Computed values

Compound & Space group & System & Theory & Outward relaxation perpendicular to the vicinal surface relative to the bulk-terminated position [Å] & Average change from bulk in the lengths of bonds to neighboring atoms [%] & Centre of the occupied d band (ε$_d$ − E$_F$) [eV] \\
\hline
AlRu & Pm$\bar{3}$m & [1$\bar{1}$1]-oriented step edge on the (110) face, 8-fold coordinated Ru atom (neighbors within 3.09 Å) on the stepped (3 2 $\bar{1}$) surface with 6.1 Å wide terraces and unreconstructed single-layer steps & GGA-PBEsol & -0.19 & -2.8 & -1.88 \\